Calculated properties

CdZnS2 (P6_3mc)
functional: DFT-r2SCAN
formation energy: -0.9 eV per atom